[PBEsol] low-cristobalite SiO2(101) (single-silanol coverage: 4.9 nm⁻²), band of the Si-O stretch of OH bonded to Si (mixed with the bend of OH bonded to Si; motion of the slab's own bonds; 6 modes per cell) at the reacting site before the step O-H* + SiMe3(OMe) → O-SiMe2(OMe)* + CH4, computational cell 1.6 nm² in area (remark: not checked against measurements): IR intensity per cell with the field normal to the surface = 390 km/mol